Computed values

formula, case, theory, remark, result
bare monoclinic HfO2 (-111) slab, "band of the C-H stretch of CH3 bonded to N (the higher in wavenumber of 2 such; one mode per cell) at the reacting site after the step SiMe2(NMe2)2 → SiMe2(NMe2)* + NMe2*, supercell cross-section 1.3 nm²", PBEsol, the product may have lower forms, mean bond length ⟨r⟩ of the stretching bonds 1.101 angstrom
Q³ α-cristobalite SiO2(101) surface (4.9 SiOH nm⁻²), "band of the O-H stretch of hydrogen-bonded OH bonded to Si (the higher in wavenumber of 2 such; one mode per cell) at the reacting site after the step O-H* + SiMe3(NC4H8) → O-SiMe2(NC4H8)* + CH4, supercell cross-section 1.6 nm²", PBEsol, the product may have lower forms, mean bond length ⟨r⟩ of the stretching bonds 0.997 angstrom
adsorbate-free Ir(111), "band of the antisymmetric N-C stretch of CH3 bonded to N (mixed with the rock of CH3 bonded to N; the higher in wavenumber of 2 such; one mode per cell) at the reacting site after the step SiMe3* → SiMe2* + Me* (earlier: SiMe3(NMe2) dissociates at its bond to NMe2), supercell cross-section 1.0 nm²", rev-vdW-DF2, the product may have lower forms, mean bond length ⟨r⟩ of the stretching bonds 1.474 angstrom
β-phase Si3N4 (0001) surface with areal densities of 6.0 NH2/nm² and 6.0 NH/nm², "band of the N-H stretch of hydrogen-bonded NH bonded to two Si (the lower in wavenumber of 2 such; one mode per cell) at the reacting site after the step N-H* + SiHCl3 → N-SiHCl2* + HCl, supercell cross-section 1.5 nm²", rev-vdW-DF2, the product may have lower forms, mean bond length ⟨r⟩ of the stretching bonds 1.041 angstrom
"bare Si(100), with buckled dimers (p(2×2))", "band of the Si-N stretch of N bonded to two C and Si (mixed with the symmetric N-C stretch of CH3 bonded to N; one mode per cell) at the reacting site after the step HfCp(NMe2)3 → Hf(C5H5)(NMe2)2* + NMe2*, 1.2 nm² cell", r2SCAN+rVV10, the product may have lower forms, mean bond length ⟨r⟩ of the stretching bonds 1.755 angstrom; Cartesian spring constant between the bonded atoms along the internuclear axis 17.1 eV/Å²; portion of the band attributable to the stated motion 67 %
bare a-InGaZnO4, "band of the antisymmetric C-H stretch of CH3 bonded to Ga (2 modes per cell) at the reacting site before the step AlMe2* → AlMe* + Me* (earlier: AlMe3 monomer dissociates at its bond to Me), supercell cross-section 1.2 nm²", rev-vdW-DF2, "one small patch, and a learned potential made the glass", mean bond length ⟨r⟩ of the stretching bonds 1.100 angstrom
adsorbate-free Rh(111), "band of the C-H stretch of CH3 bonded to two Rh (the higher in wavenumber of 2 such; one mode per cell) at the reacting site after the step OMe* → O* + CH3* (earlier: OMe is adsorbed alone), supercell cross-section 1.0 nm²", PBEsol, the product may have lower forms, mean bond length ⟨r⟩ of the stretching bonds 1.106 angstrom
adsorbate-free Al(111), "band of the Al-Cl stretch of Cl bonded to Al and Mo (the higher in wavenumber of 2 such; 2 modes per cell) at the reacting site after the step MoCl4* → MoCl3* + Cl* (earlier: MoCl5 dissociates at its bond to Cl), supercell cross-section 1.1 nm²", PBEsol, the product may have lower forms, mean bond length ⟨r⟩ of the stretching bonds 2.211 angstrom
AlN(10-10) with 1 ML OH atop surface Al and 1 ML H atop surface N (one per site), "band of the Al-O stretch of O bonded to Al and Hf (mixed with the Hf-O stretch of O bonded to Al and Hf; one mode per cell) at the reacting site after the step O-H* + Hf(NMe2)4 → O-Hf(NMe2)3* + HNMe2, supercell cross-section 0.9 nm²", PBEsol, the product may have lower forms, mean bond length ⟨r⟩ of the stretching bonds 1.724 angstrom
clean Ge(001)-(2×1) surface, "band of the symmetric Si-Cl stretch of Cl bonded to Si (one mode per cell) at the reacting site after the step SiH2Cl2(g) → SiHCl2* + H* (at the two atoms of one dimer (bare Ge and bare Ge)), supercell cross-section 2.6 nm²", rev-vdW-DF2, the product may have lower forms, mean bond length ⟨r⟩ of the stretching bonds 2.076 angstrom